tetragonal VPt₁₄Ni (P4/mmm), neutral interstitial H atom (Hᵢ), 32-atom cell; BLYP; mean density of states in a window of roughly ±0.4 eV centred on E_F 1.263 states/eV per atom; spin polarisation of the electronic states near the Fermi level -3.04 %; total spin magnetic moment of the cell 2.297 μ_B; maximum local spin moment 0.514 μ_B
orthorhombic SmCoGe(100) (Pnma), 3.6 Å film; DFT-PBEsol (remark: doubtful); E_vac − E_F 3.14 eV